Calculated properties

gaseous CH3CH2OH (10 Pa in 100 Pa of N2) was studied in unimolecular rate theory on PBE0-D3(BJ) (remark: the same calculation in ωB97M-V missed its lab check on main-group rates), where its common logarithm of the total one-step unimolecular decomposition rate constant, in s⁻¹, at 100 °C equals -24.1, its common logarithm of the total one-step unimolecular decomposition rate constant, in s⁻¹, at 200 °C equals -16.2, its common logarithm of the total one-step unimolecular decomposition rate constant, in s⁻¹, at 300 °C equals -10.9, its common logarithm of the total one-step unimolecular decomposition rate constant, in s⁻¹, at 400 °C equals -7.2 and its T(k_tot = 0.01 s⁻¹) for one-step unimolecular decomposition equals 620 °C. gaseous Al(CH3CH(CH2)CH3)2Br (10 Pa in 100 Pa of N2) was studied in unimolecular rate theory on ωB97M(2)//PBE0-D3(BJ) (remark: the same calculation in ωB97M-V missed its lab check on main-group rates), where its common logarithm of the total one-step unimolecular decomposition rate constant, in s⁻¹, at 100 °C equals -3.8, its common logarithm of the total one-step unimolecular decomposition rate constant, in s⁻¹, at 200 °C equals -0.2, its common logarithm of the total one-step unimolecular decomposition rate constant, in s⁻¹, at 300 °C equals 2.1, its common logarithm of the total one-step unimolecular decomposition rate constant, in s⁻¹, at 400 °C equals 3.8 and its T(k_tot = 0.01 s⁻¹) for one-step unimolecular decomposition equals 145 °C. Within unimolecular rate theory on ωB97M(2)//PBE0-D3(BJ), gaseous Al(N(CH3)2)F2 (10 Pa in 100 Pa of N2) (remark: the same calculation in ωB97M-V missed its lab check on main-group rates) is found to have a common logarithm of the total one-step unimolecular decomposition rate constant, in s⁻¹, at 100 °C of -10.5, a common logarithm of the total one-step unimolecular decomposition rate constant, in s⁻¹, at 200 °C of -5.5, a common logarithm of the total one-step unimolecular decomposition rate constant, in s⁻¹, at 300 °C of -2.2, a common logarithm of the total one-step unimolecular decomposition rate constant, in s⁻¹, at 400 °C of 0.2 and a T(k_tot = 0.01 s⁻¹) for one-step unimolecular decomposition of 305 °C. gaseous CH3C(CH3)C(CH3)CH3 (10 Pa in 100 Pa of N2) was studied in unimolecular rate theory on ωB97M(2)//PBE0-D3(BJ) (remark: the same calculation in ωB97M-V missed its lab check on main-group rates; faster routes may be missing), where its common logarithm of the total one-step unimolecular decomposition rate constant, in s⁻¹, at 100 °C equals -25.2, its common logarithm of the total one-step unimolecular decomposition rate constant, in s⁻¹, at 200 °C equals -17.1, its common logarithm of the total one-step unimolecular decomposition rate constant, in s⁻¹, at 300 °C equals -11.9, its common logarithm of the total one-step unimolecular decomposition rate constant, in s⁻¹, at 400 °C equals -8.2 and its T(k_tot = 0.01 s⁻¹) for one-step unimolecular decomposition equals 660 °C. gaseous Al(CH3O)Cl2 (10 Pa in 100 Pa of N2) was studied in unimolecular rate theory on CCSD(T)//PBE0-D3(BJ) (remark: the same calculation in ωB97M-V missed its lab check on main-group rates), where its common logarithm of the total one-step unimolecular decomposition rate constant, in s⁻¹, at 100 °C equals -13.5, its common logarithm of the total one-step unimolecular decomposition rate constant, in s⁻¹, at 200 °C equals -7.9, its common logarithm of the total one-step unimolecular decomposition rate constant, in s⁻¹, at 300 °C equals -4.2, its common logarithm of the total one-step unimolecular decomposition rate constant, in s⁻¹, at 400 °C equals -1.6 and its T(k_tot = 0.01 s⁻¹) for one-step unimolecular decomposition equals 380 °C. gaseous Al(C2H5)2(dmap) (10 Pa in 100 Pa of N2, dmap: 1-dimethylamino-2-propoxide) was studied in unimolecular rate theory on CCSD(T)//PBE0-D3(BJ) (remark: the same calculation in ωB97M-V missed its lab check on main-group rates), where its common logarithm of the total one-step unimolecular decomposition rate constant, in s⁻¹, at 100 °C equals -16.7, its common logarithm of the total one-step unimolecular decomposition rate constant, in s⁻¹, at 200 °C equals -10.4, its common logarithm of the total one-step unimolecular decomposition rate constant, in s⁻¹, at 300 °C equals -6.3, its common logarithm of the total one-step unimolecular decomposition rate constant, in s⁻¹, at 400 °C equals -3.4 and its T(k_tot = 0.01 s⁻¹) for one-step unimolecular decomposition equals 460 °C. Within unimolecular rate theory on CCSD(T)//PBE0-D3(BJ), gaseous SiH3OH (10 Pa in 100 Pa of N2) (remark: the same calculation in ωB97M-V missed its lab check on main-group rates) is found to have a common logarithm of the total one-step unimolecular decomposition rate constant, in s⁻¹, at 100 °C of -24.9, a common logarithm of the total one-step unimolecular decomposition rate constant, in s⁻¹, at 200 °C of -16.8, a common logarithm of the total one-step unimolecular decomposition rate constant, in s⁻¹, at 300 °C of -11.5, a common logarithm of the total one-step unimolecular decomposition rate constant, in s⁻¹, at 400 °C of -7.8 and a T(k_tot = 0.01 s⁻¹) for one-step unimolecular decomposition of 660 °C. gaseous AlHCl2 (10 Pa in 100 Pa of N2) was studied in unimolecular rate theory on ωB97M-V//PBE0-D3(BJ) (remark: this method missed its lab check on main-group rates), where its common logarithm of the total one-step unimolecular decomposition rate constant, in s⁻¹, at 100 °C equals -28.0, its common logarithm of the total one-step unimolecular decomposition rate constant, in s⁻¹, at 200 °C equals -19.6, its common logarithm of the total one-step unimolecular decomposition rate constant, in s⁻¹, at 300 °C equals -14.2 and its common logarithm of the total one-step unimolecular decomposition rate constant, in s⁻¹, at 400 °C equals -10.5. Within unimolecular rate theory on r2SCAN-D4//PBE0-D3(BJ), gaseous Al(N(CH3)2)2(CH3O) (10 Pa in 100 Pa of N2) (remark: the same calculation in ωB97M-V missed its lab check on main-group rates) is found to have a common logarithm of the total one-step unimolecular decomposition rate constant, in s⁻¹, at 100 °C of -9.6, a common logarithm of the total one-step unimolecular decomposition rate constant, in s⁻¹, at 200 °C of -4.9, a common logarithm of the total one-step unimolecular decomposition rate constant, in s⁻¹, at 300 °C of -1.7, a common logarithm of the total one-step unimolecular decomposition rate constant, in s⁻¹, at 400 °C of 0.5 and a T(k_tot = 0.01 s⁻¹) for one-step unimolecular decomposition of 290 °C. Within unimolecular rate theory on PBE0-D3(BJ), gaseous SiCl3OCH3 (10 Pa in 100 Pa of N2) (remark: the same calculation in ωB97M-V missed its lab check on main-group rates) is found to have a common logarithm of the total one-step unimolecular decomposition rate constant, in s⁻¹, at 100 °C of -33.4, a common logarithm of the total one-step unimolecular decomposition rate constant, in s⁻¹, at 200 °C of -23.6, a common logarithm of the total one-step unimolecular decomposition rate constant, in s⁻¹, at 300 °C of -17.1, a common logarithm of the total one-step unimolecular decomposition rate constant, in s⁻¹, at 400 °C of -12.1 and a T(k_tot = 0.01 s⁻¹) for one-step unimolecular decomposition of 735 °C. gaseous Al(iPr-amd)(C2H5)2 (10 Pa in 100 Pa of N2, iPr-amd: N,N'-diisopropylacetamidinate) was studied in unimolecular rate theory on ωB97M-V//PBE0-D3(BJ) (remark: this method missed its lab check on main-group rates), where its common logarithm of the total one-step unimolecular decomposition rate constant, in s⁻¹, at 100 °C equals -17.8, its common logarithm of the total one-step unimolecular decomposition rate constant, in s⁻¹, at 200 °C equals -11.3, its common logarithm of the total one-step unimolecular decomposition rate constant, in s⁻¹, at 300 °C equals -7.0, its common logarithm of the total one-step unimolecular decomposition rate constant, in s⁻¹, at 400 °C equals -4.0 and its T(k_tot = 0.01 s⁻¹) for one-step unimolecular decomposition equals 485 °C. Within unimolecular rate theory on ωB97M-V//PBE0-D3(BJ), gaseous Zr(N(CH3)2)3Cp (10 Pa in 100 Pa of N2) (remark: this method missed its lab check on main-group rates) is found to have a common logarithm of the total one-step unimolecular decomposition rate constant, in s⁻¹, at 100 °C of -9.5, a common logarithm of the total one-step unimolecular decomposition rate constant, in s⁻¹, at 200 °C of -3.5, a common logarithm of the total one-step unimolecular decomposition rate constant, in s⁻¹, at 300 °C of 0.3, a common logarithm of the total one-step unimolecular decomposition rate constant, in s⁻¹, at 400 °C of 2.1 and a T(k_tot = 0.01 s⁻¹) for one-step unimolecular decomposition of 235 °C. Within unimolecular rate theory on ωB97M-V//PBE0-D3(BJ), gaseous SiH2Cl2 (10 Pa in 100 Pa of N2) (remark: this method missed its lab check on main-group rates) is found to have a common logarithm of the total one-step unimolecular decomposition rate constant, in s⁻¹, at 100 °C of -27.6, a common logarithm of the total one-step unimolecular decomposition rate constant, in s⁻¹, at 200 °C of -18.9, a common logarithm of the total one-step unimolecular decomposition rate constant, in s⁻¹, at 300 °C of -13.3, a common logarithm of the total one-step unimolecular decomposition rate constant, in s⁻¹, at 400 °C of -9.4 and a T(k_tot = 0.01 s⁻¹) for one-step unimolecular decomposition of 760 °C. gaseous Al(CH3O)(CH3)2 (10 Pa in 100 Pa of N2) was studied in unimolecular rate theory on r2SCAN-D4//PBE0-D3(BJ) (remark: the same calculation in ωB97M-V missed its lab check on main-group rates), where its common logarithm of the total one-step unimolecular decomposition rate constant, in s⁻¹, at 100 °C equals -15.1, its common logarithm of the total one-step unimolecular decomposition rate constant, in s⁻¹, at 200 °C equals -8.2, its common logarithm of the total one-step unimolecular decomposition rate constant, in s⁻¹, at 300 °C equals -4.1, its common logarithm of the total one-step unimolecular decomposition rate constant, in s⁻¹, at 400 °C equals -1.5 and its T(k_tot = 0.01 s⁻¹) for one-step unimolecular decomposition equals 380 °C. Within unimolecular rate theory on ωB97M-V//PBE0-D3(BJ), gaseous Al(dmap)I2 (10 Pa in 100 Pa of N2, dmap: 1-dimethylamino-2-propoxide) (remark: this method missed its lab check on main-group rates) is found to have a common logarithm of the total one-step unimolecular decomposition rate constant, in s⁻¹, at 100 °C of -22.6, a common logarithm of the total one-step unimolecular decomposition rate constant, in s⁻¹, at 200 °C of -14.8, a common logarithm of the total one-step unimolecular decomposition rate constant, in s⁻¹, at 300 °C of -9.6, a common logarithm of the total one-step unimolecular decomposition rate constant, in s⁻¹, at 400 °C of -5.6 and a T(k_tot = 0.01 s⁻¹) for one-step unimolecular decomposition of 515 °C. Within unimolecular rate theory on ωB97M-V//PBE0-D3(BJ), gaseous HCHO (10 Pa in 100 Pa of N2) (remark: this method missed its lab check on main-group rates) is found to have a common logarithm of the total one-step unimolecular decomposition rate constant, in s⁻¹, at 100 °C of -37.4, a common logarithm of the total one-step unimolecular decomposition rate constant, in s⁻¹, at 200 °C of -27.3, a common logarithm of the total one-step unimolecular decomposition rate constant, in s⁻¹, at 300 °C of -20.6 and a common logarithm of the total one-step unimolecular decomposition rate constant, in s⁻¹, at 400 °C of -16.0.